First-principles data

At the HSE06 level, CuAu3 (space group Pmm2) shows a theoretical band gap of 0.00 eV. When CuAu3 (ordered L1_2, Pm-3m) is measured, the band gap is 0 eV (metallic, no gap).
At the r²SCAN level, Ba2AsI (space group R3m) shows a theoretical band gap of 1.66 eV.
According to HSE06, TiGe3C4 (space group R3m) (using the TiSi3C4 cell parameters) has a theoretical band gap of 1.58 eV.
According to DD-r²SCANH, ScNaSe2 (space group I-42d) has a theoretical band gap of 4.37 eV.